Q: What does r²SCAN give for a regular Si-Si bond with added F near the interface of SiO2 on relaxed Si0.5Ge0.5(001) (0.7 Å into the Si0.5Ge0.5 from interface 2) (remark: one site in one model; a metastable level in HSE06; the passivant doesn't stay bonded at the defect; the same calculation in HSE06 missed its lab check)?
A: The Et − Ev (0/-1), Si₀.₅Ge₀.₅ is 0.12 eV.

Task: estimate the r²SCAN result for a Zn atom (bonded to 4 O; 3.99 Å from the defect) at interstitial H (charge -1; as H on metal; nearest metals Zn at 1.6 Å, Zn at 1.7 Å, In at 3.1 Å, In at 3.4 Å and Zn at 3.4 Å) in non-crystalline In–Ga–Zn oxide with [In]:[Ga]:[Zn] = 5:1:6 (remark: not checked against measurements; a learned potential made the glass; usually not the lowest form at this charge; includes a lasting rearrangement of the glass; without the cell's charged background, about 0.2 eV higher per unit of positive charge; with the core hole its sign may differ).
Answer: Zn 1s BE shift (initial state only) vs. mean Zn BE of the defect-free film -0.13 eV and initial-state Zn 1s core-level shift (CLS) from the same atom's binding energy in the pristine structure 0.08 eV